Simulation summary

hydrogen-terminated Si(001)-2×1 surface, in-plane strain −1.5% (positive = tensile), reaction BH3(g) + H* → BH2* + H2(g) (exchange with a surface group; the two bonds swap partners) at a surface Si atom, 2.29 nm² cell by r2SCAN+rVV10 → product-state bond length of the newly formed B–Si bond 1.92 Å